DFT results

* hexagonal Ti$_6$Si$_2$B (space group P$\bar{6}$2m): a calculation of the electrons' pair interaction (RPA screening on LDA's bands, with Morel-Anderson retardation) Morel–Anderson pseudopotential for 25 meV phonons 0.08